| crystal | space group | functional | remark | CBM effective mass [m0] |
|---|---|---|---|---|
| Na2SiGeH6 | Pm, #6 | PBEsol+D3 | doubtful | 0.44 |
| Bi3YS4Se2 | Pm, #6 | MGGAC | - | 0.35 |